## CrMn2Co [Fm-3m]
PET-OMat-S (machine-learned potential) results
volume: 12.0 Å³/atom

## IrCu [I41/amd]
HISS results
density of states within about 0.2 eV of the Fermi level: 0.413 states/eV per atom
mean Fermi velocity: 4.220 10⁵ m/s

## LiSr2AuO4 [P4/mmm], -2% biaxial strain in the (001) plane
r2SCAN results
volume: 13.5 Å³/atom

## Ge2Si11C [Imm2]
PET-OMat-S (machine-learned potential) results
remark: without LO-TO splitting
highest zone-center phonon: 554 cm-1